DFT (PBEsol) predicts that triclinic Ge1 N4 O1 Se1 Si3 (P1) (P1-ordered, unlike-pair fraction 38%) has an energy relative to the P1 ordering with 46% unlike pairs of 4.970 meV per atom.